Computed values

Formula & Space group & Case & Method & Remark & Result \\
\hline
reaction Ru(acac)2(CO)2(g) + 3 N2H4(g) → Ru(s) + 6 HCN(g) + 6 CO(g) + 10 H2(g) & - & acac: acetylacetonate & RPBE//rev-vdW-DF2 & this method missed its lab check, putting depositions too far uphill & electronic energy of reaction 13.02 eV; reaction Gibbs energy at 200 °C with all gaseous species at partial pressures of 1 bar -2.17 eV; reaction Gibbs energy at 300 °C with all gaseous species at partial pressures of 1 bar -4.71 eV; reaction Gibbs energy at 400 °C with all gaseous species at partial pressures of 1 bar -7.27 eV \\
solid Ga2(C12H18N2O2)(Me)4 (C12H18N2O2 has SMILES CC([O-])=CC(C)=NCCN=C(C)C=C(C)[O-]) & - & molecular crystal, SG P-1, 1 f.u./primitive cell, hypothetical structure modeled on the Al analog & rev-vdW-DF2 & this method missed its lab check on differences between like compounds; probably too high, as the crystal has no thermal expansion or disorder & subl. entropy (298 K, 1 bar) 267 J/(mol K) \\
HBr/a-InGaZnO$_4$ (coverage 12.0 nm⁻², clean starting surface) & - & removal of one surface atom as H2O(g), 1.16 nm² surface cell & HSE06//r²SCAN+rVV10 & not checked against measurements; a rebuilt layer, which a real surface needn't reach; an upper bound; one patch of a glass that a learned potential made & lowest removal energy found among the sites, with any ligands supplied by the surface 0.58 eV \\
an adatom of Ni on free-standing monolayer h-BN & - & - & dielectric-dependent range-separated hybrid r²SCAN & the conduction band edge is a weakly bound state; such values missed their lab check & (0/+) CTL below the CBM 4.88 eV; (-/0) CTL below the CBM 1.61 eV \\
monoclinic hafnium oxide & - & Sn$_{Hf}$ center, total spin moment of 0 μB in the 0 charge state and 1 μB in the -1 charge state & HSE & one charge is never the lowest (negative U) & configuration coordinate displacement ΔQ for the 0/-1 transition 2.03 amu^½ Å; ΔR$_{max}$ between charge states 0 and -1 0.19 Å \\
α-quartz silica & - & interstitial copper diffusion, path: the lowest for long-range travel along one line, charge +1 & HSE & not a true saddle in this method; not checked against measurements & activation barrier for hopping 0.00 eV; pressure derivative of the migration barrier, dE_m/dP 0.6 Å^3; biaxial strain sensitivity of the activation energy for migration, (001) plane, tension positive -3 meV/%; min. dE_m/dε over orientations (uniaxial stress ∥ [100], tensile ε > 0) -18 meV/%; highest change in migration barrier per unit tensile strain over all orientations, uniaxial stress along [100] 7 meV/% \\
gaseous W(CO)2(PH3) & - & name: dicarbonyl(phosphine)tungsten & ωB97M-V without VV10//ωB97X-D3(BJ) & - & dipole moment 6.31 D \\
attack of HF$_2$⁻, accompanied by NH$_4$⁺, that cleaves the Si–O bond of Si(OH)$_2$F-OSi(OH)$_3$ (a molecular model of SiO$_2$) in water & - & associative route in 1 M pre-associated etchant with 3 extra explicit solvent waters & LC-ωPBE-D3(BJ)/SMD//B3LYP-D4 & this method missed its lab check; in ωB97M-V/SMD it lies below a neighboring minimum, so is no barrier from that side & free energy at 25 °C of the second activated complex (2 hydrogen transfers) relative to the sum of the individual reactant free energies 41.0 kJ mol⁻¹ \\
gas-phase DEA reaction SiHF$_2$I + e⁻ → SiHF$_2$⁻ + I & - & - & CCSD(T)//ωB97X-D3(BJ) & not checked against measurements & minimum energy thermochemically required for the reaction at 0 K 1.62 eV \\
aqueous-phase [Co(H$_3$SiO$_4$)(H$_2$O)$_5$]+ & - & octahedral, quartet, ligand bound by 1 O, protonated at O ×3; ligand, in any protonation state: silicate & B3LYP-D4/C-PCM with no outer waters & - & harmonic wavenumber of the highest-frequency mode 3830 cm⁻¹ \\
silicon carbide (SiC) & F-43m & B solute atom at an Si lattice site, coherent TB on (111),, ortho-twin, in the -1 charge state & r²SCAN & - & boron Bader net charge at the nearest site to the fault plane 1.73 e; d$_{NN}$(B), site closest to fault plane 1.768 Å; Q$_{Bader}$(B), far from the fault 1.74 e; B nearest-neighbour distance far from the fault plane 1.768 Å \\
zinc oxide (ZnO) & - & Si$_{i}$ center, Δμ$_i$ = 0 for all elements, relative to the elemental phases & HSE & a lower state may be missing; not checked against measurements & midgap formation energy -1.58 eV; equilibrium charge state for a mid-gap Fermi level 4 e; E$_{form}$ at the VBM (q = +4) -6.67 eV \\
amorphous Ga-Zn oxide (Ga:Zn = 5:1) & - & O atom (bonded to 2 Ga and 1 Zn; 3.46 Å from the defect) at interstitial H (charge -1; as a hydroxyl; nearest metals Ga at 2.4 Å, Ga at 2.4 Å, Zn at 2.9 Å, Ga at 2.9 Å and Ga at 3.3 Å) & r²SCAN & such values missed their lab check; a learned potential made the glass; metals trap two of the electrons, and in HSE06 such forms are almost never as stable as charge +1 & ¹⁷O NMR quadrupolar coupling parameter C_Q 5.89 MHz; quadrupolar asymmetry parameter η$_Q$ 0.35 \\
hafnium (Hf) & P6$_3$/mmc & 1/3[-12-10](10-10) slip, 3% tensile strain normal to the plane, including the work done against the constant normal stress & LDA on r²SCAN geometries & not checked against measurements & unstable SFE with out-of-plane relaxation only 234 mJ/m² \\
polar o-phase of Hf$_{0.5}$Zr$_{0.5}$O$_2$ (Pca2₁) & - & (001) layer biaxially strained by -2%, one Hf$_{16}$Zr$_{16}$O$_{64}$ quasirandom cell, no configurational averaging & GGA-PBEsol & not checked against measurements & a-axis length 5.137 Å; b-axis lattice constant 4.934 Å; unit-cell parameter c 5.126 Å \\
amorphous Si3N4 with 4.3 NH2 and 4.3 NH per nm² & - & reaction [C2H3O2]* + Hf(OtBu)4 → OtBu* + [C2H3O2]Hf(OtBu)3 (Hf(OtBu)4 = tetrakis(tert-butoxo)hafnium) at a full inhibitor layer of acetic acid (bound by AcOH + NH2* → C2H3O2* + NH3; 4.3 per nm²), less one molecule per cell,, 1.16 nm² cell, gas at 10 Pa & transition-state theory on optB88-vdW//r²SCAN+rVV10 & not checked against measurements; an unconfirmed saddle; crowded by its periodic images; its edge-sharing tetrahedra may be unusually reactive; one patch of a glass that a learned potential made; the slab has a lower form; with estimated vibrations & base-10 logarithm of the per-site net rate in s⁻¹ at 150 °C, assuming no competing reactions -27.6; base-10 logarithm of the per-site net rate in s⁻¹ at 250 °C, assuming no competing reactions -23.8; base-10 logarithm of the per-site net rate in s⁻¹ at 350 °C, assuming no competing reactions -21.2 \\
TaCl$_2$(NH$_2$) → TaCl$_2$ + NH$_2$ (gas phase) & - & - & r²SCAN-D4//ωB97X-D3(BJ) & not checked against measurements; a ground state's spin is unsure & dissociation energy at 0 K 4.39 eV \\
CH$_3$C(CH$_3$)NH/Al$_3$Ta(110) (Al-terminated) & - & - & RPBE//rev-vdW-DF2 & the same calculation in rev-vdW-DF2 missed its lab check & binding energy to the surface (negative if bound) -0.65 eV; formation energy E$_f$ with respect to gaseous CH$_4$, NH$_3$ and H$_2$ 2.83 eV \\
SiH$_3$OC(CH$_3$)(CHC(CH$_3$)(O)) on Mo(110) & - & - & optB88-vdW//rev-vdW-DF2 & the same calculation in rev-vdW-DF2 missed its lab check on binding energies; a lower, chelated state may have been missed; some starts fell apart, so it may be short-lived & harmonic free energy of adsorption at 10 Pa and 200 °C -2.76 eV; harmonic free energy of adsorption at 10 Pa and 300 °C -2.43 eV; harmonic free energy of adsorption at 10 Pa and 400 °C -2.11 eV \\
the gas-phase ion-pair formation e⁻ + NiCp(allyl) → NiCp⁺ + allyl⁻ + e⁻ & - & - & B2GP-PLYP-D3(BJ)//ωB97X-D3(BJ) & not checked against measurements & minimum energy thermochemically required for the reaction at 0 K 10.29 eV \\
Pca2₁ ZrO$_2$ with 6.25% Ce on the cation sites & - & ε$_{biax}$ = +2%, (001) film, one Zr$_{30}$Ce$_2$O$_{64}$ SQS, monodomain, axes: 1 long, 3 along P (P = 0 in fluorite) & GGA-PBEsol & not checked against measurements & piezoelectric coefficient e$_{33}$ -2.26 C/m²; piezoelectric coefficient e$_{31}$ -2.81 C/m²; piezoelectric coefficient e$_{32}$ -2.13 C/m²; piezoelectric coefficient e$_{15}$ -0.51 C/m²; piezoelectric coefficient e$_{24}$ 0.61 C/m² \\
wurtzite GaN & P63mc & As on N's site next to a vacancy of Ga, charge -2, spin 1/2, about Cs symmetry, nucleus: N with 3 Ga at 1.87 to 1.88 Å, 2.77 Å from the atom with the most spin, mean of 3 alike & DD-PBE0 on HSE06 geometries & - & ¹⁴N isotropic hyperfine coupling constant 21.2 MHz; ¹⁴N anisotropic hyperfine constant b (A∥ = a + 2b) 5.91 MHz; e²Qq/h (¹⁴N) -1.61 MHz; N↑ − N↓ in the atom's Voronoi cell 0.119 electrons \\
anatase TiO2 & I41/amd & Mn on Ti's site, in its lowest form at each charge & DD-r²SCAN & not checked against measurements & defect relaxation volume for q = 0 -4.0 Å^3 \\
wurtzite AlN with 8.33% Yb on the cation sublattice & - & fully relaxed, single Al$_{44}$Yb$_4$N$_{48}$ SQS & r²SCAN+rVV10 & - & ρ 4.075 g/cc; effective polar phonon frequency for E ⊥ c 647 cm⁻¹; effective polar phonon frequency for E ∥ c 577 cm⁻¹ \\
monoclinic ZrO2 & P21/c & N on O's site, on the 4e site with 3 Zr + 1 O neighbours at a mean 2.21 Å, in the growth that favours it most, with chemical potentials relative to the elements of -1.03 eV for N and -4.17 eV for O & r²SCAN with HSE06 band edges & not checked against measurements & E$_{form}$ at the VBM (q = +3) -2.54 eV; E$_{form}$ at the VBM (q = +2) -1.13 eV; E$_{form}$ at the VBM (q = 0) 2.36 eV; E$_{form}$ at the VBM (q = -1) 4.41 eV; midgap formation energy 1.80 eV \\
Ti replacing Sc at the Σ3 (112) symmetric tilt boundary about [1-10] in Cu3Au-type Al$_3$Sc & - & most compressed Sc substitutional site, solute coverage 1/1.64 nm⁻² & r²SCAN & not checked against measurements & energy change on moving the solute from a substitutional site in bulk Al$_3$Sc to the segregation site -0.45 eV \\
ruthenium vacancy diffusion along the Σ3(112)[1-10] STGB in CsCl-structured RuAl & - & - & r²SCAN & not checked against measurements & migration barrier along [1-10] 1.85 eV; migration barrier along [11-1] 2.50 eV; migration barrier along the easiest direction, referenced to bulk -0.25 eV; migration barrier in the easiest direction minus the bulk's, plus the segregation energy -0.42 eV \\
an adatom of Bi on free-standing monolayer GaSe & - & - & HSE & the defect holds the carrier little better than the perfect sheet does; such values missed their lab check & (+/2+) CTL above the VBM -0.53 eV; (+/2+) CTL below the CBM 3.37 eV; charge-state transition energy E(+2/+1) on the absolute vacuum scale -6.84 eV \\
the transition state in the aqueous cleavage of the Si-C bond of Si(OH)2F-CH2SiH3 (a cluster model of SiC or SiCO) by HF & - & 3 further explicit waters, etchant at 1 mol/L, direct path with no adduct; at this point: Si-F forms, Si-C breaks and 3 H transfers & B3LYP-D4/C-PCM & - & interatomic distance r(Si-C) for the bond to the departing group 2.017 Å; modulus of the imaginary frequency ω$_i$ 661 cm⁻¹; silicon–fluorine separation along the forming bond 1.736 Å; angle between the incoming and leaving groups at the reaction center 85 degrees \\
Hf2Si & I4/mcm & Si vacancy & RPBE & the same calculation in r2SCAN missed its lab check on diffusion in compounds & migration barrier along c 1.54 eV; activation energy for diffusion along c (formation + migration), stoichiometric crystal at 300 °C 3.99 eV \\
PtAl & P213 & interstitial Cl & r²SCAN & a host atom left its site as it relaxed & point-defect relaxation volume from a 216-site supercell calculation 28.9 Å^3; shortest defect–Al distance 2.18 Å; Q$_{Bader}$(Cl), defect atom -0.89 e \\
CuNbTe2 & P21/m & r2SCAN structure, axes b < a < c & r²SCAN + Boltzmann transport with a constant mean free path & not checked against measurements & transverse orbital magnetoresistance ratio averaged over three axes for field times mean free path of 100 T nm 2.0 %; transverse orbital magnetoresistance ratio averaged over three axes for field times mean free path of 1000 T nm 55 %; longitudinal orbital magnetoresistance Δρ/ρ at Bℓ = 100 T nm, averaged over three axes 0.98 %; longitudinal orbital magnetoresistance Δρ/ρ at Bℓ = 1000 T nm, averaged over three axes 23 % \\